First-principles data

reaction of adsorbed NH3 with adsorbed F to give adsorbed NH2 and adsorbed HF on Mo(110) pre-covered with 10.7 F atoms per nm², supercell area of 1.12 nm² by harmonic transition-state theory on RPBE//rev-vdW-DF2 (remark: the layer rearranges into a higher form than its reference, and a lower one may exist; the layer has a lower arrangement that the search missed) -> base-10 logarithm of the per-site forward rate constant in s⁻¹ at 200 °C and unit coverages 0.4, base-10 logarithm of the per-site forward rate constant in s⁻¹ at 300 °C and unit coverages 2.5, base-10 logarithm of the per-site forward rate constant in s⁻¹ at 400 °C and unit coverages 4.0
the reaction (CH3)3CNH* → (CH3)3CN* + H* on Mo/N-terminated β-Mo2N(001) by harmonic transition-state theory on r2SCAN+rVV10//rev-vdW-DF2 (remark: the same calculation in rev-vdW-DF2 missed its lab check on barriers) -> log10(kf/s⁻¹) at 200 °C 3.9, log10(kf/s⁻¹) at 300 °C 5.6, log10(kf/s⁻¹) at 400 °C 6.8, lg(k_rev/s⁻¹) at 300 °C, site-normalised, unit coverages 1.6
reaction Al(EtCp)I* → AlI* + (EtCp)* on Al/Ir-terminated IrAl(110) by harmonic transition-state theory on rev-vdW-DF2 (remark: this method missed its lab check on barriers) -> log10(kf/s⁻¹) at 200 °C 10.4, log10(kf/s⁻¹) at 300 °C 10.9, log10(kf/s⁻¹) at 400 °C 11.3, lg(k_rev/s⁻¹) at 300 °C, site-normalised, unit coverages 10.9
surface reaction cyclo[CH(O)CHCHCHCH](ads) → cyclo[CCHCH(O)CHCH](ads) + H(ads) on Ir(211) by harmonic transition-state theory on r2SCAN+rVV10//rev-vdW-DF2 (remark: the same calculation in rev-vdW-DF2 missed its lab check on barriers) -> log10(kf/s⁻¹) at 200 °C 3.9, log10(kf/s⁻¹) at 300 °C 5.5, log10(kf/s⁻¹) at 400 °C 6.7, lg(k_rev/s⁻¹) at 300 °C, site-normalised, unit coverages 7.6
CH3C(C)OH + O → CH3C(C)O + OH reaction with all species adsorbed on Ru(0001) by harmonic transition-state theory on RPBE//rev-vdW-DF2 (remark: no saddle was found on the path) -> base-10 logarithm of the per-site forward rate constant in s⁻¹ at 200 °C and unit coverages 6.4, base-10 logarithm of the per-site forward rate constant in s⁻¹ at 300 °C and unit coverages 7.7, base-10 logarithm of the per-site forward rate constant in s⁻¹ at 400 °C and unit coverages 8.6
Ta(N(CH3)2)(NH3)* → Ta(NH3)* + N(CH3)2* on the N-terminated ε-TaN(10-11) surface by harmonic transition-state theory on RPBE//rev-vdW-DF2 -> log10(kf/s⁻¹) at 200 °C 3.0, log10(kf/s⁻¹) at 300 °C 4.7, log10(kf/s⁻¹) at 400 °C 5.9, lg(k_rev/s⁻¹) at 300 °C, site-normalised, unit coverages 6.1
Hacac* → acac* + H* on the Pt(111) surface, Hacac: acetylacetone (enol), acac: acetylacetonate by harmonic transition-state theory on optB88-vdW//rev-vdW-DF2 (remark: the same calculation in rev-vdW-DF2 missed its lab check on barriers) -> log10(kf/s⁻¹) at 200 °C 9.5, log10(kf/s⁻¹) at 300 °C 10.4, log10(kf/s⁻¹) at 400 °C 11.0, lg(k_rev/s⁻¹) at 300 °C, site-normalised, unit coverages 11.7, log10 of the reaction probability per incident gas molecule at 300 °C 0.0
CF2C(O)CCO(a) → CFC(O)CCO(a) + F(a) on the Cu(111) facet by harmonic transition-state theory on r2SCAN+rVV10//rev-vdW-DF2 (remark: the same calculation in rev-vdW-DF2 missed its lab check on barriers) -> log10(kf/s⁻¹) at 200 °C 7.8, log10(kf/s⁻¹) at 300 °C 8.8, log10(kf/s⁻¹) at 400 °C 9.4, lg(k_rev/s⁻¹) at 300 °C, site-normalised, unit coverages 4.8
the reaction AlClI2* → AlClI* + I* on Al-terminated Al3Ta(110) by harmonic transition-state theory on optB88-vdW//rev-vdW-DF2 (remark: the same calculation in rev-vdW-DF2 missed its lab check on barriers) -> log10(kf/s⁻¹) at 200 °C 8.8, log10(kf/s⁻¹) at 300 °C 9.5, log10(kf/s⁻¹) at 400 °C 10.0, lg(k_rev/s⁻¹) at 300 °C, site-normalised, unit coverages 11.7, log10 of the reaction probability per incident gas molecule at 300 °C 0.0
CHCOH(ads) → COH(ads) + CH(ads) on Ni(111) by harmonic transition-state theory on rev-vdW-DF2 (remark: this method missed its lab check on barriers) -> log10(kf/s⁻¹) at 200 °C 3.2, log10(kf/s⁻¹) at 300 °C 4.9, log10(kf/s⁻¹) at 400 °C 6.1, lg(k_rev/s⁻¹) at 300 °C, site-normalised, unit coverages 4.0, log10 of the reaction probability per incident gas molecule at 300 °C 0.0
reaction Si3H8* → SiH3SiH2* + SiH3* on Si-terminated tetragonal MoSi2(112) precovered with 16.9 Si per nm², supercell area of 1.24 nm² by harmonic transition-state theory on optB88-vdW//rev-vdW-DF2 (remark: the same calculation in rev-vdW-DF2 missed its lab check on clean surfaces' barriers; the surface itself rearranges; the layer rearranges into a lower form than its reference; the layer has a lower arrangement that the search missed; counts from the reactant's rearranged layer) -> log10(kf/s⁻¹) at 200 °C 3.6, log10(kf/s⁻¹) at 300 °C 5.1, log10(kf/s⁻¹) at 400 °C 6.2, lg(k_rev/s⁻¹) at 300 °C, site-normalised, unit coverages -6.7
reaction Rh(acac)3* + H* → Rh(acac)2* + Hacac* on Rh(111) precovered with 7.6 H per nm², 1.57 nm² cell, Hacac: acetylacetone (enol), acac: acetylacetonate by harmonic transition-state theory on RPBE//rev-vdW-DF2 (remark: the barrier may be too high, as the path starts above the reactants' lowest state; DFT didn't follow the whole path; may be too fast, as any rise to the separated fragments isn't counted) -> base-10 logarithm of the per-site forward rate constant in s⁻¹ at 200 °C and unit coverages -2.6, base-10 logarithm of the per-site forward rate constant in s⁻¹ at 300 °C and unit coverages 0.5, base-10 logarithm of the per-site forward rate constant in s⁻¹ at 400 °C and unit coverages 2.7
elementary step SiClF3* → SiClF2* + F* on the Si-terminated (011) surface of PtSi (axes b < a < c) by harmonic transition-state theory on optB88-vdW//rev-vdW-DF2 (remark: the same calculation in rev-vdW-DF2 missed its lab check on barriers) -> log10(kf/s⁻¹) at 200 °C 2.3, log10(kf/s⁻¹) at 300 °C 4.0, log10(kf/s⁻¹) at 400 °C 5.2, lg(k_rev/s⁻¹) at 300 °C, site-normalised, unit coverages -5.2, log10 of the reaction probability per incident gas molecule at 300 °C -8.8
Al(N(CH3)2)(C2H5)* → Al(C2H5)* + N(CH3)2* over the Al/Sc-terminated Al3Sc (111) surface by harmonic transition-state theory on r2SCAN+rVV10//rev-vdW-DF2 (remark: the same calculation in rev-vdW-DF2 missed its lab check on barriers; the saddle has no imaginary mode on a rigid slab) -> log10(kf/s⁻¹) at 200 °C 5.8, log10(kf/s⁻¹) at 300 °C 7.1, log10(kf/s⁻¹) at 400 °C 8.1, lg(k_rev/s⁻¹) at 300 °C, site-normalised, unit coverages 9.6
the reaction CCHCHCHCO* + O* → CCHCCHCO* + OH* on Co(0001) by harmonic transition-state theory on r2SCAN+rVV10//rev-vdW-DF2 (remark: the same calculation in rev-vdW-DF2 missed its lab check on barriers; its magnetic state may differ from rev-vdW-DF2's) -> base-10 logarithm of the per-site forward rate constant in s⁻¹ at 200 °C and unit coverages 0.0, base-10 logarithm of the per-site forward rate constant in s⁻¹ at 300 °C and unit coverages 2.4, base-10 logarithm of the per-site forward rate constant in s⁻¹ at 400 °C and unit coverages 4.0, lg(k_rev/s⁻¹) at 300 °C, site-normalised, unit coverages 3.9
TiH(NH2)(ads) → Ti(NH2)(ads) + H(ads) on TiN(100) with mixed N/Ti termination by harmonic transition-state theory on optB88-vdW//rev-vdW-DF2 (remark: the same calculation in rev-vdW-DF2 missed its lab check on barriers) -> log10(kf/s⁻¹) at 200 °C -4.4, log10(kf/s⁻¹) at 300 °C -1.3, log10(kf/s⁻¹) at 400 °C 0.9, lg(k_rev/s⁻¹) at 300 °C, site-normalised, unit coverages 10.2